DFT results

Crystal	Symmetry	Case	Functional	Remark	Electron effective mass [m_e]
Sr2AlTaO6	P4/mmm	-	SCAN	doubtful	0.43
GaB3N2As2	Pmm2, No. 25	-	LDA	doubtful: the gap is so narrow that the bands may be inverted	0.43
PbCdBr4	-	sheet	PBE	-	0.54
Rb2S3	Cmc21	-0.5% biaxial strain in the (100) plane	GLLB-SC	-	0.74